First-principles data

Task: estimate the MS-B86bl result for AuGaSn (space group F-43m).
Answer: formation energy per atom -0.23 eV atom⁻¹

Q: What does PET-MAD-S 1.6 (machine-learned potential) give for MgCdSSe (space group P4/mmm)?
A: The lowest optical phonon frequency at Γ (imaginary shown as negative) is 71.47 cm^-1.

Q: What does r2SCAN+rVV10 give for ZrTaSe2Te2 (space group P3m1)?
A: The density is 7.213 g/cm³, the average distance from each atom to its closest neighbor is 2.711 angstrom, the length of lattice vector a is 3.732 angstrom, the cell length c is 13.08 angstrom and the mean distance between the tantalum site and the 6 closest atoms is 2.718 angstrom.

Q: What does PET-OMat-S (machine-learned potential) give for Sr<sub>2</sub>ZnN<sub>2</sub> (space group C2/m)?
A: The orientation-averaged phonon thermal conductivity at room temperature is 2.157 W/mK and the average κ<sub>L</sub> at room temperature (isotopically pure) is 2.166 W/mK.